{"formula": "monoclinic yttrium(III) chloride", "sg": "C2/m, No. 12", "xc": "r²SCAN", "ΔE_f [eV per atom]": -2.62, "expt.": "formation enthalpy = -982 kJ/mol (298 K)"}
{"formula": "monoclinic Li2In2SiS6", "sg": "Cc, No. 9", "xc": "vdW-DF2", "ΔE_f [eV per atom]": -0.96}
{"formula": "fluorite calcium difluoride", "xc": "MS2", "ΔE_f [eV per atom]": -3.94, "expt.": "formation enthalpy = -1219.6 kJ/mol (fluorite, 298 K)"}
{"formula": "cubic thallous chloride", "sg": "Pm-3m, No. 221", "xc": "r²SCAN, corrected for spin-orbit coupling", "ΔE_f [eV per atom]": -1.09, "expt.": "formation enthalpy = -204.1 kJ/mol (298 K)"}
{"formula": "monoclinic osmium digermanide", "sg": "C2/m, No. 12", "xc": "vdW-DF-cx", "ΔE_f [eV per atom]": -0.11}
{"formula": "zinc-blende cuprous fluoride", "xc": "HSE06", "ΔE_f [eV per atom]": -1.03}
{"formula": "trigonal cobalt dibromide", "sg": "P-3m1, No. 164", "xc": "r²SCAN+U+rVV10", "ΔE_f [eV per atom]": -0.68, "expt.": "formation enthalpy = -55 kcal/mol (CdI2 type)"}
{"formula": "tetragonal PdPb2", "sg": "I4/mcm, No. 140", "xc": "optB86b-vdW", "ΔE_f [eV per atom]": -0.19}
{"formula": "Sr2YbNbO6", "sg": "P21/c", "xc": "r²SCAN, corrected for spin-orbit coupling", "ΔE_f [eV per atom]": -3.31}
{"formula": "cubic yttrium hexaboride", "sg": "Pm-3m, No. 221", "xc": "vdW-DF2", "ΔE_f [eV per atom]": -0.41}
{"formula": "SbO2", "sg": "Pna21", "xc": "r²SCAN+rVV10, corrected for spin-orbit coupling", "ΔE_f [eV per atom]": -1.55, "expt.": "formation enthalpy = -907.5 kJ/mol for Sb2O4 (cervantite, 298.15 K)"}
{"formula": "Heusler Ni2TaAl", "case": "on the r2SCAN structure", "xc": "RPA", "ΔE_f [eV per atom]": -0.41}
{"formula": "franklinite (ZFO)", "xc": "BEEF-vdW, with its ensemble's spread", "ΔE_f [eV per atom]": -1.30, "expt.": "formation enthalpy = -1171.9 kJ/mol (franklinite, 298 K)"}
{"formula": "In(OH)3", "sg": "R-3", "xc": "rVV10", "ΔE_f [eV per atom]": -1.33, "expt.": "In(OH)3 (Im-3): formation enthalpy = -895 kJ/mol (298 K)"}
{"formula": "cubic rhenium monosilicide", "sg": "P213, No. 198", "xc": "PBE+D3", "ΔE_f [eV per atom]": -0.38, "expt.": "formation enthalpy = -52.7 kJ/mol, or -0.273 eV/atom (298 K)"}
{"formula": "monoclinic Cu6Sn5", "sg": "C2/c, No. 15", "xc": "PBE", "ΔE_f [eV per atom]": -0.01, "expt.": "formation enthalpy = -77.4 kJ/mol (η', 298 K)"}